Simulation summary

W<sub>5</sub>SiB<sub>2</sub> (I4/mcm, tetragonal) was studied in r²SCAN, where its density equals 15.96 g/cm^3, its decomposition energy (negative if stable) equals -14 meV atom⁻¹, its cohesive energy equals 7.38 eV per atom and its N(E<sub>F</sub>) equals 0.48 per eV per atom. AlInBaTe<sub>4</sub> (P4/nbm, tetragonal) was studied in r2SCAN+rVV10, where its formation enthalpy equals -1.0 eV per atom. Within r²SCAN, Ga<sub>2</sub>Ni<sub>2</sub>Ge (P-3m1, trigonal) is found to have a mean atomic volume of 14 Å^3/atom. Mg<sub>3</sub>Li<sub>4</sub>O<sub>5</sub> (R-3m, rhombohedral) was studied in r²SCAN, where its self-trapping energy of the hole polaron equals 0.49 eV and its position of the hole polaron level relative to the valence band edge equals 1.38 eV.